Simulation summary

DFT-r2SCAN run on Sc2AlN3 (Pmn21) finished: calculated E_g = 0.47 eV